First-principles data

Crystal; Space group; Case; Method; Remark; Result
clean (100) surface of silicon with p(2×2) ordering of buckled dimers; -; "C atom (bonded to 2 H, N and C; one of 2 alike) of intact adsorbed SiH3(NEt2), adsorbed at a surface density of 0.85 × 10¹⁴ per cm²"; HSE06 ΔSCF on r²SCAN+rVV10 geometries; "not checked against measurements; at best metastable, as a reacted form is lower"; core-level C 1s binding-energy shift (relative to C bonded to 2 H, N and C in gaseous SiH3(NEt2)) -0.41 eV
N DB with two Si back bonds near the Si3N4/(001) Si interface; -; 0.0 Å into the Si from interface 2, total charge +1, reaction: among the atoms of N-H + H in a bond of the channel, a step that breaks Si-H and Si-H and forms Si-Si and N-H; HISS; "one path at one site in one model; a more direct path may be much lower; the same calculation in HSE06 missed its lab check"; TS energy vs. isolated DB⁰ + H2(g) + h⁺ at the Si VBM -1.93 eV
solid Mo(C10H16Si)(CO)3 (C10H16Si has SMILES Cc1ccc([Si](C)(C)C)cc1); -; hypothetical P21/c molecular crystal with 4 formula units in the primitive cell, packing taken from the Cr analog; r²SCAN+rVV10//rev-vdW-DF2; the same calculation in rev-vdW-DF2 missed its lab check on differences between like compounds; "electronic sublimation energy (no vibrational corrections) 129.6 kJ mol⁻¹; ΔH_subl at 298 K (est., static energy less 2RT) 124.7 kJ mol⁻¹"
gas-phase reaction ZnH(OH) → Zn + H2O; -; -; PBE0-D3(BJ); not checked against measurements; "one-step enthalpy of the transition state relative to the reactants at 298 K 267.8 kJ mol⁻¹; entropy of activation at 298 K and 1 bar (one step) 16 J/(mol K)"
orthorhombic (oIII, Pca2_1) HfO2 with 4.69% of its oxygen sites left vacant without charge compensation; -; stress-free Hf32O61 supercell, uniform ferroelectric switching through the tetragonal phase; DFT-LDA; "the same calculation in r2SCAN+rVV10 missed its lab check; real films switch at far lower fields"; "ideal coercive field from the steepest point of the switching energy profile, forward 19.1 MV/cm; homogeneous-switching coercive field from the path's steepest slope, backward 19.0 MV/cm"
low quartz (silica); -; (F_i + F_i) complex, charge -1, spin 1/2, about C1 symmetry, nucleus: F with 1 Si at 1.66 Å, part of the defect, 3.49 Å from the atom with the most spin; HSE; "this charge is never the stable one; HSE06, which gave the structure, may spread the hole too far; in a test radical the isotropic part was over 25% off the all-electron value"; "principal value of A(¹⁹F) with the smallest magnitude -17.1 MHz; principal value of A(¹⁹F) with the second-largest magnitude -20.2 MHz; ¹⁹F principal hyperfine coupling constant (largest in magnitude) 41.8 MHz; AFC^core(¹⁹F) -13.6 MHz"
monoclinic zirconia; P21/c, No. 14; point defect Mg_Zr, charge -1, spin 1/2, about C1 symmetry, nucleus: Mg with 6 O at 2.02 to 2.23 Å, part of the defect, 2.18 Å from the atom with the most spin; HSE; "this charge is never the stable one; the isotropic part lacks core polarization"; "²⁵Mg Fermi contact term a_iso 1.99 MHz; axial component b of the ²⁵Mg hyperfine tensor (A∥ = A_iso + 2b) -0.25 MHz"
4H-silicon carbide; -; (V_Si + V_Si) complex, at the h site of Si and the k site of Si, spin moment 6 μB in charge state -2 and 5 μB in charge state -3, metastable in charge states -2 and -3; HSE; "the same atoms are lower as another defect; the pair isn't bound at some charges"; "ε(2-/3-) − Ev 2.67 eV; Ec − ε(2-/3-) 0.47 eV"
dissociative (e,2e) reaction of gas-phase Ru(O)H2 leading to atomic O and rearranged RuH2⁺; -; -; CCSD(T)//ωB97X-D3(BJ); "not checked against measurements; a large triples correction"; reaction threshold energy from thermochemistry at 0 K 12.56 eV
zinc-blende InP; F-43m; S on P's site, charge +1, atom: P with 4 In at 2.54 to 2.58 Å, 4.2 Å from the defect; r²SCAN ΔSCF; "such values missed their lab check, which had only other elements; one k-point can split like atoms by about 0.3 eV"; "P 2p core-level binding energy shift from the defect-free crystal 0.29 eV; initial-state contribution to the P 2p core-level shift relative to the perfect crystal 0.29 eV; ΔEB(P 2p) due to final-state effects (vs. the pristine host) 0.00 eV"
gaseous CFBrI; -; name: bromofluoroiodomethyl radical; ωB97M-V//ωB97X-D3(BJ); -; adiabatic ionisation potential (AIP) 7.78 eV
hydrogenated amorphous silicon, with 10% H (modelled as H12Si108); -; one CH4 molecule, at one cell's bottleneck, centred 1 Å from the nearest atom of the undisturbed glass, closest contact H to Si 2.10 Å, at the transition state; r²SCAN+rVV10; "a learned potential made the glass; bonds of the glass change; what the saddle joins is unconfirmed; the barrier is only a lower bound for its path; one of the path's saddles is unconfirmed, so the barrier may be too low; a lower path may be missing"; "13th highest harmonic frequency from the guest-only partial Hessian 270 cm^-1; 14th highest harmonic frequency from the guest-only partial Hessian 230 cm^-1"